{"compound": "ordered ZnS₀.₅Te₀.₅", "space_group": "#156", "system": "(112̄0)-oriented surface, 4.0 Å slab", "method": "vdW-DF2", "ionisation energy [eV]": 5.97}
{"compound": "NbPt₂Si₃", "space_group": "#26", "system": "Ti dopant on a Nb site (Ti_{Nb}), 1 in every 4 substituted", "method": "r²SCAN", "ΔE_sub [eV]": 0.17}
{"compound": "GeSi₅", "space_group": "#44", "system": "(010)-oriented surface, H-passivated thin film, t = 11.6 Å", "method": "LDA", "remark": "doubtful: it includes the strain energy of another functional's geometry", "surface formation energy with respect to the bulk and H₂ molecules [J m⁻²]": 0.116}
{"compound": "CoNiGeSi", "space_group": "#4", "system": "(100)-oriented surface, 13.5 Å slab", "method": "PBEsol", "mean density of states in a window of roughly ±0.2 eV centred on E_F [states/eV per atom]": 0.526}
{"compound": "Sc3Al2N5", "space_group": "C2/m", "system": "(100) surface, 10.4 Å film", "method": "PBE", "surface energy σ [J m⁻²]": 1.77}
{"compound": "Zn2SSe", "space_group": "P63mc", "system": "(10-10) surface, 3.4 Å film", "method": "PBE", "ionisation energy [eV]": 5.78}
{"compound": "Na₂Zn₂O₃", "space_group": "#14", "system": "neutral vacant O site (Va_{O}) (6-fold site), calculated in a cell of 28 atoms", "method": "PBEsol+D3(BJ)", "theoretical maximum bandgap in the neighbourhood of the Fermi energy [eV]": 1.691, "theoretical E_gap (HOMO-LUMO) [eV]": 1.691}
{"compound": "NbWS₄", "space_group": "#187", "system": "N dopant on a S site (N_{S}) (next to 3 W), 1 in every 16 substituted", "method": "PBE", "mean density of states in a window of roughly ±0.4 eV centred on E_F [states/eV per atom]": 0.402}
{"compound": "Hg2SSe", "space_group": "P3m1", "system": "(11-20) surface, 4.3 Å film", "method": "PBE+D3(BJ)", "electron affinity χ [eV]": 3.94}
{"compound": "La₂O₃", "space_group": "#164", "method": "PBE", "theoretical band gap [eV]": 3.85, "measured": "band gap 5.9 eV"}
{"compound": "ordered Na₀.₅Li₂.₅P", "space_group": "#156", "method": "rSCAN", "theoretical smallest direct gap [eV]": 2.148}
{"compound": "WAs₂", "space_group": "#12", "method": "PET-OMat-S (machine-learned potential)", "volume per atom [Å³ per atom]": 17.4}
{"compound": "Co₃NiH₄", "space_group": "#221", "method": "PET-OMat-S (machine-learned potential)", "isotropic shear modulus μ (Hill approximation) [GPa]": 77.47, "isotropic Young's modulus in the Voigt–Reuss–Hill (VRH) scheme [GPa]": 206.6, "ω_max(Γ) of the simulation cell [cm-1]": 717.0, "mixing enthalpy with respect to Fm3̄m NiH and Fm3̄m CoH [meV per atom]": 28.02, "isotropic Poisson ratio (VRH)": 0.333, "longitudinal sound velocity v_l (polycrystalline) [km/s]": 6.294}
{"compound": "ScSbSe₂Te", "space_group": "#160", "method": "r2SCAN+D3(BJ)", "electron band mass [m0]": 0.66}
{"compound": "Ni₃CuSn₂", "space_group": "#187", "system": "(112̄0)-oriented surface, 8.6 Å slab", "method": "r²SCAN", "electron work function [eV]": 4.57}
{"compound": "GeSb₂Se₄", "space_group": "#166", "system": "neutral interstitial Sb (Sbᵢ), calculated in a cell of 28 atoms", "method": "PBE", "mean density of states in a window of roughly ±0.4 eV centred on E_F [states/eV per atom]": 0.424}
{"compound": "HgZnSeSO₈", "space_group": "#6", "system": "F dopant on an O site (F_{O}) (site 2 of 6), 1 in every 16 substituted", "method": "PBEsol", "a-axis lattice constant [Å]": 5.102, "lattice parameter b [Å]": 6.237, "unit cell dimension c [Å]": 4.989, "⟨d_NN⟩ at the dopant site [Å]": 2.209, "relative change in volume per atom [%]": 4.134}
{"compound": "Y2ScInN4", "space_group": "C2/m", "system": "(010) surface, 8.4 Å film", "method": "HSE03", "theoretical band gap [eV]": 1.09}
{"compound": "Al₈AsPSb₆", "space_group": "#38", "method": "PBEsol", "electron band mass [m0]": 0.19}
{"compound": "TaWS₃Se", "space_group": "#156", "system": "neutral S-on-Se antisite defect (S_{Se}), calculated in a cell of 24 atoms", "method": "r2SCAN+rVV10", "mean density of states in a window of roughly ±0.4 eV centred on E_F [states/eV per atom]": 0.334}
{"compound": "Zr2N", "space_group": "P42/mnm", "system": "Sn substituting for Zr, 1 in 16", "method": "r²SCAN", "mean density of states in a window of roughly ±0.4 eV centred on E_F [states/eV per atom]": 0.469}
{"compound": "ordered PdGe₀.₅Si₀.₅", "space_group": "#11", "system": "(010)-oriented surface, 7.0 Å slab", "method": "r²SCAN", "electron work function [eV]": 4.58}
{"compound": "quartz-type GeO₂", "system": "(0001)-oriented surface, 9.6 Å slab", "method": "optB86b-vdW", "electron affinity χ [eV]": 5.17}
{"compound": "1T-PtSe₂", "space_group": "#164", "system": "nanosheet, 1L", "method": "rev-vdW-DF2", "electron affinity χ [eV]": 4.48}
{"compound": "K₄ZnPAs", "space_group": "#160", "system": "(112̄0)-oriented surface, 5.6 Å slab", "method": "PBEsol", "electron affinity χ [eV]": 1.51}
{"compound": "HgMg₃S₂Te₂", "space_group": "#156", "system": "(112̄0)-oriented surface, 4.3 Å slab", "method": "PET-OMat-S+D3(BJ) (machine-learned potential)", "surface energy σ [J m⁻²]": 0.39}
{"compound": "LiAlO₂", "space_group": "#92", "system": "(001)-oriented surface, 14.1 Å slab", "method": "LDA", "theoretical smallest direct gap [eV]": 3.866}
{"compound": "Zr8SiCN6", "space_group": "C2/m", "method": "PET-MAD-S 1.6 (machine-learned potential)", "volume per atom [Å³ per atom]": 13.1}
{"compound": "FeCo₂", "space_group": "#164", "method": "optB88-vdW", "magnetization M [Bohr magnetons per atom]": 1.92}
{"compound": "Cs₂Rb₃KBr₆", "space_group": "#65", "method": "r²SCAN", "E_f [eV/atom]": -2.06}
{"compound": "rhombohedral BiFeO₃", "system": "neutral vacant Bi site (Va_{Bi}), calculated in a cell of 30 atoms", "method": "r²SCAN", "net spin magnetic moment per cell [μ_B]": 1, "largest local spin magnetic moment μ_spin [μ_B]": 3.718}
{"compound": "Cd2ZnTe3", "space_group": "P3m1", "system": "(11-20) surface, 6.9 Å film", "method": "LDA", "ionisation energy [eV]": 5.51}